DFT results

Within DFT-r2SCAN, Y₃TaO₇ (No. 63) is found to have a compression modulus of 173 GPa.
Ta2Pt3S8 (Pbam) was studied in DFT-r2SCAN, where its compression modulus equals 34 GPa.
Within DFT-r2SCAN, MnScGaS₄ (No. 62) is found to have a compression modulus of 71 GPa.
Within DFT-r2SCAN, V3Mn4Al (Pmmm) is found to have a compression modulus of 99 GPa.